Compound; Space group; System; Theory; Remark; Result
amorphous HfO2 with 6.7 OH per nm²; -; "surface Hf atom (bonded to 6 O, and to S of the adsorbate; 3.3 Å below the adsorbate-free surface's top heavy atom) beside intact adsorbed EtSH, coverage 0.84 per nm²"; r2SCAN on r2SCAN+rVV10 geometries; one small patch, and a learned potential made the glass; "Bader charge of Hf (ground state) 2.60 e; Bader charge of Hf (with the core hole, counting its charge) 2.72 e"
HfZrO4; Pc; interstitial N, polar orthorhombic phase, Hf and Zr in alternate (001) planes, charge +3, atom: Hf with 7 O at 1.98 to 2.29 Å and 1 N at 2.38 Å, 2.4 Å from the defect; DFT-r2SCAN; -; "Bader charge of Hf (ground state) 2.60 e; change in the Bader charge of Hf (from the perfect crystal) -0.06 e"
monoclinic IGZO (InGaZnO₄); P2/m; nearest-neighbor Hf(In)–V(In) pair, Ga and Zn ordered in rows, charge -2, on the In site with 6 O at 2.15 to 2.21 Å and the In site with 6 O at 2.17 to 2.23 Å, atom: Hf with 6 O at 1.97 to 2.25 Å, part of the defect; DFT-r2SCAN; -; Bader charge of Hf (ground state) 2.63 e
Si(100)-(2×1) with one OH and one H coadsorbed on each dimer in a non-alternating arrangement along the row; -; Hf atom (bonded to 4 Br, and to O of the surface) of intact adsorbed HfBr4, coverage 0.85 per nm²; r2SCAN on r2SCAN+rVV10 geometries; -; Bader charge of Hf (ground state) 2.25 e
Ru(0001), with a quarter layer of O in hcp hollows (2×2); -; "Hf atom (in C6H18HfN3; bonded to 3 N, and to O and 2 Ru of the surface) of the adsorbed product of the step Hf(NMe2)4 → Hf(NMe2)3* + NMe2*, coverage 0.99 per nm²"; r2SCAN on r2SCAN+rVV10 geometries; the product may have lower forms; "Bader charge of Hf (ground state) 2.26 e; Bader charge of Hf (with the core hole, counting its charge) 2.12 e; adsorbate's gain of Bader electrons with the core hole (which overstates the charge transfer) 0.91"
single Hf atom on S-deficient freestanding monolayer GaS, one S atom removed from the top surface; -; where it lands from above; r2SCAN+rVV10; -; "Bader charge of Hf 1.39 e; Hirshfeld moment of Hf 0.00 μB; net spin moment 0 μB; shortest Hf-S distance 2.58 Å; shortest Hf-Ga distance 2.58 Å"
CH₃-terminated amorphous SiO₂ (4.1 Si-CH₃ nm⁻²); -; Hf atom (bonded to 4 Cl, and to 2 O of the surface) of intact adsorbed HfCl4, coverage 0.69 per nm²; r2SCAN on r2SCAN+rVV10 geometries; "one small patch, and a learned potential made the glass; at best metastable, as a reacted form is lower"; "Bader charge of Hf (ground state) 2.43 e; Bader charge of Hf (with the core hole, counting its charge) 2.44 e; adsorbate's gain of Bader electrons with the core hole (which overstates the charge transfer) 0.15"
β-Si3N4(0001) with 6.0 NH2 and 6.0 NH per nm²; -; "Hf atom (in C4H12HfN2; bonded to 2 N, and to 3 N of the surface) of the adsorbed product of the step N-H* + N-Hf(NMe2)3* → (N)2Hf(NMe2)2* + HNMe2 (earlier: Hf(NMe2)4 binds at N-H and loses NMe2 as HNMe2), coverage 0.67 per nm²"; r2SCAN on r2SCAN+rVV10 geometries; the product may have lower forms; "Bader charge of Hf (ground state) 2.36 e; Bader charge of Hf (with the core hole, counting its charge) 2.37 e; adsorbate's gain of Bader electrons with the core hole (which overstates the charge transfer) 0.51"